Calculated properties

transition-state theory on rev-vdW-DF2//r2SCAN+rVV10 gives the ligand transfer F* + SiHCl(CH3)2 → Cl* + SiHF(CH3)2, which hands Cl to a top Y atom (originally bonded to 8 F) on YF₃ surface with (010) orientation (surface area of 1.66 nm² per cell) (remark: r2SCAN+rVV10 missed its lab check on barriers) a log10 r (r in s⁻¹ per free site) from the gas phase at 1 Torr, 150 °C of -4.0, a log10 r (r in s⁻¹ per free site) from the gas phase at 1 Torr, 250 °C of -3.2, a log10 r (r in s⁻¹ per free site) from the gas phase at 1 Torr, 350 °C of -2.6, a common logarithm of the elementary-step rate constant in s⁻¹ at 150 °C, referenced to the adsorbed state of 3.0, a common logarithm of the elementary-step rate constant in s⁻¹ at 250 °C, referenced to the adsorbed state of 4.7 and a common logarithm of the elementary-step rate constant in s⁻¹ at 350 °C, referenced to the adsorbed state of 5.9.

r2SCAN gives interstitial Co in wurtzite AlN (P63mc) (in the lowest form on its migration path) (remark: the supercell may bias an open shell's anisotropy; not checked against measurements) a minimum principal component of the elastic dipole tensor, charge state +1, Fermi level at the valence band maximum (positive for expansion) of 10.0 eV, a middle of the three eigenvalues of the elastic dipole P, charge state q = +1, Fermi level pinned at the VBM, P > 0 for expansion of 10.0 eV and a maximum principal elastic dipole, charge +1, E_F − E_VBM = 0 (positive for expansion) of 13.1 eV.

HSE06 predicts that Se-substitutional Br in freestanding ML InSe (remark: depends on the cell's size; a lower bound, as the guest's own compounds aren't counted; not checked against measurements) has a defect formation energy in the neutral charge state, In-rich limit, elemental solid Br reference of -0.19 eV and a defect formation energy in the neutral charge state, Se-rich limit, elemental solid Br reference of 1.11 eV.

B3LYP-D4/C-PCM predicts that the aqueous cleavage of the Si-O bond of Si(NHSiH3)(OSiH3)(OH)-OSiH3 (a cluster model of silicon oxynitride) by water (helped by H3PO4) (3 further explicit waters, etchant at 1 mol/L, associative path) (remark: this method missed its lab check) has a ΔG(lower → upper point) at T = 25 °C using the barrier-determining pair from ωB97M-V of 73.6 kJ mol⁻¹.

scalar-relativistic MP2 gives an isolated pair of neutral Tc and Sn atoms (lowest electronic state found, head-on collision, by centre-of-mass energy) (remark: not checked against measurements; less sure, as one determinant describes the pair poorly) a minimum approach distance at an energy of 1 eV of 2.000 Å, a minimum approach distance at an energy of 3 eV of 1.901 Å and a minimum approach distance at an energy of 30 eV of 1.498 Å.

HISS predicts that a regular Hf atom (as a self-trapping site) near the interface of amorphous HfO2 on amorphous SiO2 (distance to interface 1 = 1.7 Å, in a-HfO₂, O coordination number 6) (remark: one site in one model; the same calculation in HSE06 missed its lab check) has an effective electron correlation energy, U_eff, of the defect in charge state -1 of 0.54 eV.

ωB97M-V//ωB97X-D3(BJ) predicts that the gas-phase dissociation Sn(GeH3)Cl3⁺ → Sn(GeH3)Cl2 + Cl⁺ (remark: not checked against measurements) has a dissociation energy (T = 0 K) of 6.87 eV.

r2SCAN predicts that an O atom (bonded to 1 Ga and 3 Zn; to 1 Ga and 2 Zn without the defect; 3.45 Å from the defect) at interstitial H (charge -1; as a hydroxyl; nearest metals In at 2.4 Å, Zn at 2.5 Å, In at 2.6 Å, Zn at 2.6 Å and Ga at 3.5 Å) in amorphous oxide with a metal composition of In:Ga:Zn = 1:1:4 (remark: such values missed their lab check; a learned potential made the glass; it may ionize in a larger cell; metals trap two of the electrons, and in HSE06 such forms are almost never as stable as charge +1) has a C_Q (e²qQ/h) of ¹⁷O of -2.44 MHz and a quadrupole asymmetry parameter η of 0.67.